orthorhombic AcBiO$_2$Se (Amm2); r2SCAN; high-frequency dielectric constant ε$_∞$ 6.42; lowest optical phonon frequency at Γ 18 1/cm; highest Γ-point phonon frequency including LO–TO splitting 562 1/cm; average frequency ω$_{avg}$ of the polar lattice vibrations 88 1/cm
rhombohedral AgLuTe$_2$ (R-3m); r2SCAN; high-frequency dielectric constant ε$_∞$ 9.76; lowest optical phonon frequency at Γ 39 1/cm; highest phonon frequency 155 1/cm
monoclinic YTiO$_3$F (C2/m); r2SCAN; high-frequency dielectric constant ε$_∞$ 3.78; min. optical phonon freq. 115 1/cm; highest Γ-point phonon frequency including LO–TO splitting 845 1/cm; largest principal refractive index 2.02; largest principal Born effective charge of Ti 5.76 e
hexagonal CsMgSb (P6$_3$/mmc); r2SCAN; high-frequency dielectric constant ε$_∞$ 6.55
trigonal K$_8$Li$_6$Be$_6$GeF$_{30}$ (P3); r2SCAN; high-frequency dielectric constant ε$_∞$ 1.83
tetragonal rubidium cadmium fluoride; r2SCAN; high-frequency dielectric constant ε$_∞$ 2.31; lowest optical phonon frequency at Γ 28 1/cm; highest Γ-point phonon frequency including LO–TO splitting 497 1/cm
Cs2LiTlF6 (Fm-3m); r2SCAN; high-frequency dielectric constant ε$_∞$ 2.50; lowest optical phonon frequency at Γ 81 1/cm; highest Γ-point phonon frequency including LO–TO splitting 431 1/cm
Ta2O4ICl (Amm2); r2SCAN; high-frequency dielectric constant ε$_∞$ 5.28; lowest optical phonon frequency at Γ 41 1/cm; highest Γ-point phonon frequency including LO–TO splitting 838 1/cm; total hyperbolic bandwidth 556 1/cm
massicot (lead(II) oxide); r2SCAN; high-frequency dielectric constant ε$_∞$ 5.69; min. optical phonon freq. 50 1/cm; highest Γ-point phonon frequency including LO–TO splitting 535 1/cm
orthorhombic LuMgF$_5$ (Pmma); r2SCAN; high-frequency dielectric constant ε$_∞$ 2.08; lowest optical phonon frequency at Γ 21 1/cm; highest Γ-point phonon frequency including LO–TO splitting 650 1/cm
Na2Be3Al2F14 (P21); r2SCAN; high-frequency dielectric constant ε$_∞$ 1.72
tetragonal LiLuO$_2$ (I4$_1$/amd); r2SCAN; high-frequency dielectric constant ε$_∞$ 3.65; min. optical phonon freq. 76 1/cm; highest Γ-point phonon frequency including LO–TO splitting 682 1/cm; frequency of Li vibrating in phase with its periodic images 297 1/cm
orthorhombic InHfF$_7$ (Cmcm); r2SCAN; high-frequency dielectric constant ε$_∞$ 2.11; lowest optical phonon frequency at Γ -29 1/cm; highest Γ-point phonon frequency including LO–TO splitting 631 1/cm
α-Na2S2 (P-62m); r2SCAN; high-frequency dielectric constant ε$_∞$ 3.48; min. optical phonon freq. 76 1/cm; highest Γ-point phonon frequency including LO–TO splitting 478 1/cm; frequency of Na vibrating in phase with its periodic images 166 1/cm
tetragonal BeB$_2$S$_4$ (I-4); r2SCAN; high-frequency dielectric constant ε$_∞$ 6.06; lowest optical phonon frequency at Γ 233 1/cm; highest Γ-point phonon frequency including LO–TO splitting 734 1/cm; average frequency ω$_{avg}$ of the polar lattice vibrations 570 1/cm
M-fergusonite samarium niobate; r2SCAN; high-frequency dielectric constant ε$_∞$ 4.45; min. optical phonon freq. 117 1/cm; highest Γ-point phonon frequency including LO–TO splitting 840 1/cm; largest principal refractive index 2.17; largest principal Born effective charge of Nb 6.27 e
monoclinic BiGaO$_3$ (Cm); r2SCAN; high-frequency dielectric constant ε$_∞$ 5.08; lowest optical phonon frequency at Γ 88 1/cm; highest Γ-point phonon frequency including LO–TO splitting 698 1/cm; average frequency ω$_{avg}$ of the polar lattice vibrations 110 1/cm
orthorhombic SrSi$_2$B$_2$O$_8$ (Pnma); r2SCAN; high-frequency dielectric constant ε$_∞$ 2.69
tetragonal Sr$_3$Cu$_2$Sc$_2$O$_5$S$_2$ (I4/mmm); r2SCAN; high-frequency dielectric constant ε$_∞$ 5.10; min. optical phonon freq. 37 1/cm; highest Γ-point phonon frequency including LO–TO splitting 805 1/cm
tetragonal BaLa$_2$BeO$_5$ (I4/mcm); PBEsol; high-frequency dielectric constant ε$_∞$ 4.84; lowest optical phonon frequency at Γ 51 1/cm; highest Γ-point phonon frequency including LO–TO splitting 739 1/cm; average frequency ω$_{avg}$ of the polar lattice vibrations 193 1/cm
rhombohedral K$_5$BiWO$_4$ (R-3m); r2SCAN; high-frequency dielectric constant ε$_∞$ 4.66; min. optical phonon freq. -57 1/cm; highest Γ-point phonon frequency including LO–TO splitting 964 1/cm
cubic GeNF (P2$_1$3); r2SCAN; high-frequency dielectric constant ε$_∞$ 3.95; min. optical phonon freq. 134 1/cm; highest Γ-point phonon frequency including LO–TO splitting 877 1/cm; Reststrahlen band width (Re ε < 0) within 770–1250 cm⁻¹ 89 1/cm
monoclinic NaBiO$_2$ (C2/c); r2SCAN; high-frequency dielectric constant ε$_∞$ 4.76; lowest optical phonon frequency at Γ 75 1/cm; highest Γ-point phonon frequency including LO–TO splitting 590 1/cm; average frequency ω$_{avg}$ of the polar lattice vibrations 165 1/cm
Ba2LaN2Cl (P-3m1); r2SCAN; high-frequency dielectric constant ε$_∞$ 5.99
orthorhombic Pb$_2$Cu$_2$Te$_3$ (Pnma); r2SCAN; high-frequency dielectric constant ε$_∞$ 17.73
tetragonal CsHfIO$_6$ (P4$_1$22); r2SCAN; high-frequency dielectric constant ε$_∞$ 3.73
orthorhombic In(CN$_2$)F (Pmmm); HSE06; high-frequency dielectric constant ε$_∞$ 3.08; lowest optical phonon frequency at Γ 129 1/cm; highest Γ-point phonon frequency including LO–TO splitting 2316 1/cm
trigonal TlPt$_2$S$_3$ (P-3m1); r2SCAN; high-frequency dielectric constant ε$_∞$ 14.55
trigonal Mg(N$_3$)$_2$ (magnesium azide) (P-3m1); r2SCAN; high-frequency dielectric constant ε$_∞$ 2.53
rhombohedral Mg$_3$GaN$_3$ (R3m); r2SCAN; high-frequency dielectric constant ε$_∞$ 5.14; lowest optical phonon frequency at Γ 132 1/cm; highest Γ-point phonon frequency including LO–TO splitting 763 1/cm; average frequency ω$_{avg}$ of the polar lattice vibrations 353 1/cm
orthorhombic Na$_5$AsS$_4$F$_2$ (Amm2); r2SCAN; high-frequency dielectric constant ε$_∞$ 3.27; lowest optical phonon frequency at Γ 82 1/cm; highest Γ-point phonon frequency including LO–TO splitting 434 1/cm; average frequency ω$_{avg}$ of the polar lattice vibrations 143 1/cm
monoclinic Ba$_2$LaBiO$_6$ (C2/m); HSE06; high-frequency dielectric constant ε$_∞$ 4.12; min. optical phonon freq. 54 1/cm; highest phonon frequency 666 1/cm